Computed values

Calculations on Mo interstitial in a-Hf2Si2O5N2 (charge state +5, E_F at midgap, averaged over the lowest-energy site of each cell) with PBEsol on r2SCAN geometries (remark: not checked against measurements; a learned potential made the glass) yield a solution energy relative to bulk Mo of 4.73 eV and a solution energy referenced to the isolated Mo atom of -2.39 eV. Calculations on Pt on Mo's site in 2H-MoTe2 (space group P63/mmc) with HSE06 (remark: a charge may not be stable) yield a lowest stable defect charge state of -2 e. Calculations on Ga on Ge's site next to N on Ge's site in diamond-cubic Ge (space group Fd-3m) (at the measured lattice, charge -1, spin 1/2, about C3v symmetry, nucleus: Ge with 4 Ge at 2.45 to 2.46 Å, 9.67 Å from the atom with the most spin, mean of 3 alike) with r2SCAN on HSE06 geometries (remark: the cell is far too small for this state; sensitive to the k-mesh; rough, as it's sensitive to the k-mesh; the isotropic part lacks core polarization) yield an isotropic hyperfine coupling A_iso of the ⁷³Ge nucleus of -6.84 MHz and an anisotropic ⁷³Ge hyperfine coupling constant b (A∥ = a + 2b) of -0.17 MHz. Calculations on the reaction Si-C + HCl → Si-Cl + H-C of one molecule with one Si-C bond in Si40O40N18C10H14 model of amorphous SiOCN with 11 at.% hydrogen (at one 1.98 Å bond picked for a low product, with the attacked Si bonded to 2 O, 1 N and 1 C, and the leaving C to 2 H and 2 Si at angles of 97°, 109° and 140° to the bond) with transition-state theory on r2SCAN+rVV10 (remark: not checked against measurements; the glass is a bond-switching model; other bonds change too; no tunnelling or back reaction) yield a log10 prefactor (s⁻¹, incl. ZPE term, 900 °C) of 12.0. Calculations on the reaction Hf(NH3)CpCl* → HfCpCl* + NH3* on Hf/N-terminated HfN(100) with r2SCAN+rVV10//rev-vdW-DF2 (remark: this method puts whole depositions too far uphill) yield a reaction energy for separately adsorbed reactants and products of -0.72 eV. With binary-encounter-Bethe (BEB) theory on G0W0 levels//ωB97X-D3(BJ), we obtain for gaseous AlH3(NH3) (name: amminetrihydridoaluminium) (remark: not checked against measurements) a total electron-impact ionization cross section Q_ion(100 eV) of 7.31 Å², a total electron-impact ionization cross section Q_ion(200 eV) of 5.48 Å², a total electron-impact ionization cross section Q_ion(500 eV) of 3.08 Å² and a total electron-impact ionization cross section Q_ion(1000 eV) of 1.84 Å². Calculations on an O atom (bonded to 2 In and 2 Ga; 3.37 Å from the defect) at an O vacancy holding two H (charge 0; as two H on metals; the missing O was bonded to 2 In and 2 Zn; nearest metals In at 2.0 Å, Zn at 2.0 Å, Zn at 2.2 Å, In at 2.7 Å and Ga at 3.3 Å) in amorphous InGaZnO4 (cooled at 3 K/ps) with HSE06 on r2SCAN geometries (remark: such values missed their lab check; a learned potential made the glass) yield a ¹⁷O quadrupole coupling constant (C_Q) of -2.00 MHz. With r2SCAN+rVV10, we obtain for monolayer MgBr2 on monolayer HfSe2 (parallel, AbC AbC stacking) (registry given bottom first, anions in caps, strained to a shared lattice constant a) (remark: not checked against measurements) a d_int (distance between the layers' facing atomic planes) of 3.244 Å, a change in electrostatic potential from the bottom vacuum to the top vacuum of 111.2 mV, a rigid-layer shear (C) mode frequency of 14.3 cm-1, a rigid-layer breathing mode frequency of 28.7 cm-1 and a bottom-to-top interlayer electron transfer Δn of -2.53 ×10¹² cm⁻². Calculations on an O atom (bonded to 2 Ga and 2 Zn; 3.33 Å from the defect) at interstitial H (charge -1; as a hydroxyl; nearest metals Ga at 2.4 Å, Zn at 2.7 Å, Ga at 2.7 Å, Ga at 3.0 Å and Zn at 3.1 Å) in amorphous gallium zinc oxide with an atomic Ga:Zn ratio of 2:1 with HSE06 on r2SCAN geometries (remark: such values missed their lab check; a learned potential made the glass; metals trap two of the electrons) yield a ¹⁷O quadrupole coupling constant (C_Q) of 2.35 MHz. Calculations on a free-standing (001) film of 6 cation layers cut from monoclinic (P21/c) ZrO2 (2×1 cell, bare, doped with 2 Lu for Zr and 1 O vacancy per 54 Å² cell, dopants in the outermost cation layer) with LDA on r2SCAN+rVV10 geometries (remark: the same calculation in r2SCAN+rVV10 missed its lab check; the doped film is only metastable with the dopants in the middle) yield a segregation energy of Lu from the film's middle, negative if favorable of -0.462 eV per Lu. Calculations on the gas-phase dissociative ionization of WCl5(py) forming atomic Cl⁺ and the neutral pyridine adduct WCl4(py) plus 2 e⁻ (py: pyridine) with PBE0-D3(BJ)//ωB97X-D3(BJ) (remark: not checked against measurements) yield a thermochemical threshold E_th(0 K) of 15.75 eV. With LAK on r2SCAN geometries, we obtain for an O atom (bonded to 2 In, 1 Ga and 1 Zn; to 2 In and 1 Ga without the defect; 3.84 Å from the defect) at an O vacancy (charge 0; the missing O was bonded to 1 In, 1 Ga and 2 Zn; nearest metals Ga at 1.7 Å, Zn at 2.0 Å, In at 2.4 Å, Zn at 2.5 Å and Ga at 3.2 Å) in amorphous oxide with a metal composition of In:Ga:Zn = 3:2:1 (remark: such values missed their lab check; a learned potential made the glass) a ¹⁷O quadrupole coupling constant (C_Q) of -1.85 MHz. With HSE06 (relaxed in HSE06), we obtain for F_O in amorphous In-Ga-Zn-O (In:Ga:Zn = 1:4:1) (O site, d(Ga–O) = 1.81, 1.93, 1.94 Å in the defect-free cell) (remark: a learned potential made the glass; not checked against measurements; one site in one model) a Fermi level, counted upwards from the conduction band minimum, at which the ion takes two electrons and parts into a neutral O vacancy and a distant ion (charge +1) of 0.16 eV. Calculations on a Zn atom (bonded to 5 O; 3.03 Å from the defect) at an O vacancy with one H 3.7 Å away (charge -1; as H on metal; the missing O was bonded to 2 In and 2 Zn; the metals nearest to the vacant site are Zn at 1.8 Å, In at 2.0 Å, Zn at 2.3 Å, In at 2.7 Å and In at 3.4 Å) in amorphous oxide with a metal composition of In:Ga:Zn = 5:1:6 with r2SCAN (remark: not checked against measurements; a learned potential made the glass; it may ionize in a larger cell; metals trap two of the electrons, and in HSE06 such forms are almost never as stable as charge +1; without the cell's charged background, about 0.2 eV higher per unit of positive charge; with the core hole its sign may differ) yield an initial-state Zn 1s core-level shift (CLS) from the mean Zn binding energy in the defect-free film of -0.31 eV and an initial-state Zn 1s core-level binding energy shift relative to the same atom in the defect-free structure of -0.41 eV. Calculations on the reaction Fe(CO)5 → Fe(CO)4* + CO (neutral ligand's displacement) on hydroxylated monoclinic HfO2(-111) surface with terminal and bridging OH densities of 2.3 and 2.3 nm⁻², respectively (1.31 nm² slab cell) with RPBE//r2SCAN+rVV10 (remark: not checked against measurements) yield a pre-reaction adsorption energy, negative when bound of 0.53 eV, a reaction energy from separated reactants to separated products of 1.95 eV, an E(separated products, best site found) − E(separated reactants) of 1.54 eV, a reaction energy from separated reactants to adsorbed products, before desorption of 1.92 eV and an E_des of the gaseous product of 0.02 eV. Calculations on the transition state of neutral hydrolysis of the Ge-Si bond in Ge(SiH3)(OH)2-SiH3 (SiGe cluster) in aqueous solution (no further explicit waters, etchant at 1 mol/L, direct path with no adduct; at this point: Ge-O forms, Ge-Si breaks and H transfer) with ωB97M-V/SMD//B3LYP-D4 yield a bond order (Wiberg) of the Ge–Si linkage to the departing fragment of 0.24, an IAO partial charge of the central Ge of 1.24 e, a partial charge on the leaving silicon from intrinsic atomic orbital analysis of -0.20 e and a Wiberg bond order (WBO) of the forming germanium–oxygen bond of 0.45. Calculations on thermal ALD of Cu on Cu(111) from Cu(P(CH3)3)Cp, then H2O2 (doses: 10 Pa for 2 s then 100 Pa for 10 s, with 5 s purges) with a mean-field microkinetic model on rev-vdW-DF2 (worse than guessing on published processes) (remark: this model missed its lab check; the precursor already loosens a ligand as it lands; the model has no sink for the precursor's carbon, so any that stays limits growth; no sign that the precursor is stable; saturation is unsure, as dense layers rebuild the surface; the precursor may go on decomposing, so the real window may end far lower; the film may be impure) yield a highest temperature of the ALD window, scanned from 50 to 400 °C of 400 °C. With ωB97M-V/SMD//B3LYP-D4, we obtain for the aqueous cleavage of the Si-Ge bond of Si(GeH3)(OH)2-GeH3 (a cluster model of SiGe) by HF (4 further explicit waters, etchant at 1 mol/L, associative path) (remark: this method missed its lab check; in ωB97M-V/SMD it lies below a neighboring minimum, so is no barrier from that side) a ΔG‡ for H transfer via TS3 measured from the separated reactants at 25 °C of 31.9 kJ mol⁻¹. Calculations on interstitial Pd in cubic AlP with DD-RSH-CAM (remark: a lower state may be missing; a further charge may be stable; this method missed its lab check) yield a lowest stable defect charge state of 0.00 e. With r2SCAN on HSE06 geometries, we obtain for Zr on Si's site next to interstitial F in alpha-quartz SiO2 (space group P3221) (charge 0, spin 1/2, about C1 symmetry, nucleus: Si with 4 O at 1.61 Å, 3.32 Å from the atom with the most spin) an integrated spin magnetization in the atom's Voronoi volume of -0.001 electrons. Calculations on an O atom (bonded to 3 Ga; 2.68 Å from the defect) at interstitial H (charge +1; as a hydroxyl; nearest metals Ga at 2.3 Å, Ga at 2.4 Å, Ga at 2.7 Å, Ga at 2.7 Å and Ga at 3.0 Å) in amorphous form of Ga2O3 with LAK on r2SCAN geometries (remark: such values missed their lab check; a learned potential made the glass) yield a ¹⁷O quadrupole coupling constant (C_Q) of 5.20 MHz. Calculations on substitutional silicon at the Hf site in the 180° polarization domain wall lying on (010) in Pca2_1 HfO2 (tetragonal pattern kept, polar layers in register, -2% biaxial strain transverse to the polar axis, charge 0, defect at (0, 0, 0) (non-polar parent cell), 1 defect per 52 Å² of wall) with r2SCAN on r2SCAN+rVV10 geometries (remark: not checked against measurements) yield a magnitude of ΔE between the domains on either side of the wall of 0.001 eV. With binary-encounter-Bethe (BEB) theory on G0W0 levels//ωB97X-D3(BJ), we obtain for gaseous SnH2F2 (name: difluorodihydridotin) (remark: not checked against measurements) a total electron-impact ionization cross section Q_ion(200 eV) of 5.45 Å², a total electron-impact ionization cross section Q_ion(500 eV) of 3.42 Å² and a total electron-impact ionization cross section Q_ion(1000 eV) of 2.13 Å². Calculations on an O atom (bonded to 3 In and 1 Ga; 3.56 Å from the defect) at an O vacancy holding two H (charge +2; as one H on metal and a hydroxyl; the missing O was bonded to 3 In and 1 Ga; nearest metals Ga at 2.0 Å, In at 2.1 Å, In at 2.2 Å, In at 2.4 Å and In at 3.6 Å) in amorphous indium gallium oxide with an atomic In:Ga ratio of 3:1 with r2SCAN (remark: not checked against measurements; a learned potential made the glass; without the cell's charged background, about 0.2 eV higher per unit of positive charge; with the core hole its sign may differ) yield an initial-state O 1s core-level shift (CLS) from the mean O binding energy in the defect-free film of 0.23 eV and an initial-state O 1s core-level binding energy shift relative to the same atom in the defect-free structure of 0.08 eV.